We ran PBEsol on Sc substituting for Hf in HfC (space group I4/mmm) (under +0.5% of biaxial strain in the (001) plane, 25% Sc) and found that its lattice parameter a is 3.272 angstrom, its c-axis length is 4.609 angstrom, its average distance from the impurity site to the 6 nearest atoms is 2.318 angstrom and its change in average atomic volume is -0.060 %. We ran HSE06@PBE on SrSO3 (space group P21/m) and found that its calculated lowest direct band-gap energy E_dir is 5.901 eV. When the (100) surface of PdNiGe2 (space group Pmn21) (3.5 Å film) is calculated with PBE, the density of states within about 0.2 eV of the Fermi energy is 0.571 states/eV per atom. When Ta2NbV3N6 (space group P-6, hexagonal) is calculated with PBE (remark: doubtful: it includes the strain energy of another functional's geometry), the E_f is -1.19 eV atom⁻¹. We ran SevenNet-0 (machine-learned potential) on MoFe2B4 (space group Immm) and found that its E_f is -0.45 eV atom⁻¹. When the (010) surface of In6As5Sb (space group Cm) (19.6 Å film) is calculated with PBEsol, the valence band maximum below the vacuum level is 4.71 eV. When a neutral molybdenum-on-tungsten antisite (Mo_W) in WMo2Si6 (space group C222, orthorhombic) (36 atoms per supercell) is calculated with LDA, the average displacement of first-nearest-neighbor atoms away from the defect site is -0.004 angstrom and the maximum host-atom displacement is 0.007 angstrom. When a sheet of SnZrS4 is calculated with PBEsol, the electron affinity is 6.29 eV. When the neutral arsenic vacancy (V_As) in Al2SbAs (space group P-4m2, tetragonal) (32 atoms per supercell) is calculated with LDA, the calculated HOMO-LUMO gap is 0.000 eV. We ran PBE+D3(BJ) on an ultrathin sheet of Hf2ZrS6 (space group R-3, rhombohedral) (layer number N = 1) and found that its mh* (harmonic average over directions) is 0.255 m_e. When the (11-20) InGaAlAs3 surface (space group P3m1, trigonal) (film thickness 6.2 Å) is calculated with PBE, the valence band maximum below the vacuum level is 5.11 eV. When the (010) surface of LiGaO2 (space group Pna21) (9.6 Å film) is calculated with r²SCAN, the electron affinity is 3.38 eV. When the (100) BAl2P2As surface (space group Imm2, orthorhombic) (film thickness 5.5 Å) is calculated with r²SCAN, the valence band maximum below the vacuum level is 5.58 eV. We ran r2SCAN+D3(BJ)-ATM+SOC on NaLiNb2Br12 (space group Pc) and found that its calculated E_gap is 1.61 eV. When the (010) Cd3ZnSSe3 surface (space group Cm, monoclinic) (film thickness 10.4 Å) is calculated with PBEsol, the ⟨dNN⟩ is 2.468 angstrom, the slab thickness d between the centres of the outermost atoms is 9.008 angstrom and the smallest interatomic separation is 2.302 angstrom. When the (0001) CaMg2Sb2 surface (space group P-3m1, trigonal) (film thickness 7.5 Å) is calculated with r²SCAN, the calculated E_gap is 1.85 eV. We ran WC on the (001) WMo2 surface (space group Fmmm, orthorhombic) (film thickness 20.2 Å) and found that its work function is 4.61 eV. When AlScO3 (space group C2/m, monoclinic) is calculated with BLYP (remark: doubtful: it includes the strain energy of another functional's geometry), the E_f is -3.41 eV atom⁻¹. When the (010) surface of InGa2As3 (space group Imm2) (18.7 Å film) is calculated with r²SCAN, the ⟨dNN⟩ is 2.474 angstrom, the slab thickness d between the centres of the outermost atoms is 17.13 angstrom and the smallest interatomic separation is 2.424 angstrom. We ran PBE+D3(BJ) on a sheet of SnPtSe4 (space group C2/m) (2 layers) and found that its ⟨dNN⟩ is 2.560 angstrom, its out-of-plane distance between the outermost atoms is 8.540 angstrom and its mean spacing of neighbouring layers is 5.500 angstrom. When the (010) CoB surface (space group Cmcm, orthorhombic) (film thickness 10.7 Å) is calculated with PBEsol, the ⟨dNN⟩ is 1.949 angstrom, the slab thickness d between the centres of the outermost atoms is 9.049 angstrom and the smallest interatomic separation is 1.844 angstrom. We ran PBEsol on a film, in (11-20) orientation, of AlCu (roughly 8 Å in thickness, outermost Al sites occupied by Sn) and found that its calculated E_gap is 0.00 eV. We ran B3LYP on a neutral interstitial lithium atom (Li_i) in YLuTa2O8 (space group P2, monoclinic) (24 atoms per supercell) and found that its calculated HOMO-LUMO gap is 0.000 eV, its total spin moment ms of the cell is 1 μ_B and its maximum site-projected spin moment is 0.516 μ_B. When the (001) marcasite CrSb2 surface (film thickness 6.3 Å) is calculated with PBEsol (remark: not the ground state), the surface formation energy is 0.97 J m⁻². When the (100) BaCuSbF surface (space group P4/nmm, tetragonal) (film thickness 6.8 Å) is calculated with PBE, the ⟨dNN⟩ is 2.560 angstrom, the slab thickness d between the centres of the outermost atoms is 5.110 angstrom and the smallest interatomic separation is 2.499 angstrom. We ran PBE+D3(BJ) on an ultrathin sheet of HfSSe (space group C2/m, monoclinic) (2-layer) and found that its cleavage energy Ecl is 0.42 J m⁻². We ran r²SCAN on a neutral C interstitial in Li (space group Fm-3m) (36-atom cell, from the pure elements) and found that its defect formation enthalpy ΔHf is 1.70 eV. We ran PBE0@PBE on In4N3Cl3 (space group Cm) and found that its calculated E_gap is 0.88 eV. When Y2Fe3CoB4 (space group C222, orthorhombic) is calculated with MACE-MPA-0 (machine-learned potential), the E_f is -0.48 eV atom⁻¹. We ran PET-OMat-S (machine-learned potential) on the (111) surface of antifluorite K2Se (space group Fm-3m) (4.3 Å film) and found that its surface formation energy is 0.17 J m⁻². We ran PBE+D3 on the (11-20) CaCd2As2 surface (space group P-3m1, trigonal) (film thickness 4.5 Å) and found that its calculated E_gap is 1.08 eV. When TiVSi4 (space group Amm2, orthorhombic) is calculated with MACE-MPA-0 (machine-learned potential), the V/N is 13.5 A^3/atom.